B3LYP gives CdZn3S2Te2 [P3m1] a calculated band gap of 0.84 eV. rev-vdW-DF2 predicts that a two-dimensional (2D) nanosheet of Si has a cell parameter a of 3.898 Å, an average distance from each atom to its closest neighbor of 2.250 Å and a separation of the outermost nuclei along the surface normal of 0.000 Å.